{"compound": "α-CsPbBr3", "system": "uniaxial [110] strain of +2%", "method": "HSE06@PBE", "theoretical direct band gap [eV]": 1.948}